DFT results

r2SCAN+rVV10 gives Sc2RuAl3 in P63/mmc a formation enthalpy of -0.69 eV/atom.

r2SCAN predicts that Ag3 S4 Si1 in Pmn2_1 has a net magnetization of 0.00 μB/atom.

r2SCANh predicts that Bi2 O9 Sc4 in P1 has a computed smallest valence-to-conduction band separation at the same k-point of 3.76 eV, a computed E_gap with SO coupling of 3.40 eV, a crystal density of 5.70 g cm⁻³ and a decomposition energy ΔE_d (compound minus competing phases) of 126 meV per atom.

Boltzmann equation in PET-MAD, on a structure that the potential relaxed and DFT didn't gives Sn5 Te6 in C2/m (temperature: 300) (remark: without scattering by electrons; metallic, and in good metals electrons carry most of the heat; the lattice part leaves out scattering by electrons, so may be too high) a κ_L along b at 300 K (BTE, MLIP) of 1.08 W/(m K) and a c-axis κ_lat at 300 K from Boltzmann transport with a machine-learned force field of 1.43 W/(m K).

r2SCAN gives Al5 As3 Se3 in Pmm2 a r2SCAN electronic dielectric constant of 6.69.

a photodiode's simulation (drift-diffusion, with HSE06's gap and AMSET on r2SCAN's bands) gives Cd2 O4 Sn1 in Pbam a photodiode f_3dB of 17.22 GHz, a bandwidth-efficiency product of 17.22 GHz, a photocurrent density at saturation of 1830.4 A/cm² and a quantum efficiency at a wavelength of 266 nm of 100 %.

r2SCAN+rVV10 gives Mg1 S7 Sc4 in Cm a volume of 19.0 Å^3/atom.

r2SCAN, from the Fermi surface gives Pd2SbTe in P-6m2 an average unscreened plasma frequency of 5.53 eV.